Computed values

crystal	space group	system	functional	remark	result
Mn4WNb	P-3m1	-	PBEsol	-	frequency of the lowest Γ-point optical mode (negative values denote imaginary frequencies) 91.12 cm-1
AgGaCl3Br	P1	-	PBEsol	-	frequency of the lowest Γ-point optical mode (negative values denote imaginary frequencies) 26.28 cm-1; average ε_∞ 3.143; polarization-averaged long-wavelength refractive index 1.773
ordered InAs0.2Sb0.8	I-4	-	SevenNet-0+D3(BJ) (machine-learned potential)	-	frequency of the lowest Γ-point optical mode (negative values denote imaginary frequencies) 44.47 cm-1
RuCo2Ni2Al5	R3m	-	PET-OMat-S (machine-learned potential)	-	frequency of the lowest Γ-point optical mode (negative values denote imaginary frequencies) 114.4 cm-1
lanthanum fluoride selenide	P63/mmc	+2% biaxial strain in the (0001) plane	PBEsol	-	frequency of the lowest Γ-point optical mode (negative values denote imaginary frequencies) 76.98 cm-1; average ε_∞ 6.502; polarization-averaged long-wavelength refractive index 2.550
Pd4ZrV2Ge2Si2	Immm	-	PET-OMat-S (machine-learned potential)	-	frequency of the lowest Γ-point optical mode (negative values denote imaginary frequencies) 81.14 cm-1
Ru7Si2O12	C2/c	on the lattice of Fe7Si2O12	MACE-MPA-0 (machine-learned potential)	-	frequency of the lowest Γ-point optical mode (negative values denote imaginary frequencies) -48.94 cm-1
Rh3Mn2Cd	P4/mmm	-	PET-OMat-S (machine-learned potential)	-	frequency of the lowest Γ-point optical mode (negative values denote imaginary frequencies) 92.39 cm-1
Al4In3As4P3	R3m	-	SevenNet-0 (machine-learned potential)	-	frequency of the lowest Γ-point optical mode (negative values denote imaginary frequencies) 23.31 cm-1
Zr2Ti2Si3	C2/m	-	PET-OMat-S (machine-learned potential)	-	frequency of the lowest Γ-point optical mode (negative values denote imaginary frequencies) 123.1 cm-1
Co2NiAg3	P3m1	-	EAM (force field)	-	frequency of the lowest Γ-point optical mode (negative values denote imaginary frequencies) 46.30 cm-1
MnKOSe	P4/nmm	-	PET-OMat-S (machine-learned potential)	not the ground state	frequency of the lowest Γ-point optical mode (negative values denote imaginary frequencies) 28.99 cm-1